Within HSE06, Hg₂Mo₂TeO₉ in P2₁/c is found to have a theoretical least direct gap of 2.77 eV.

Within r²SCAN, Ba₂Ti₆O₁₃ in C2/m is found to have a theoretical band gap of 0.12 eV.

Within r²SCAN, Ta₅Ge₃B in P6₃/mcm is found to have a bulk modulus of 218 GPa.

ScPdPt6 in P4/mmm was studied in r²SCAN, where its volume equals 15.5 Å³ per atom.